Calculations on Sn3Ge2C (I-4m2) with HSE12s yield an average volume per atom of 24 A^3/atom.